According to r2SCAN on HSE06 geometries, a defect pair of the vacancy and Li at an interstitial site in Si-I (charge +1, spin 1, about Cs symmetry, nucleus: Si with 3 Si at 2.32 to 2.36 Å and 1 Li at 2.54 Å, 4.26 Å from the atom with the most spin) has an integrated spin magnetization in the atom's Voronoi volume of 0.322 electrons.